Simulation summary

Formula  Space group  Case  Theory  Remark  Calculated minimum direct band gap [eV]
lead titanium oxide  P4mm  under biaxial strain of +2.25% in the (001) plane  DFT (PBE)  doubtful: it relaxed to a cell whose proportions differ from the given one's by over 8%  2.716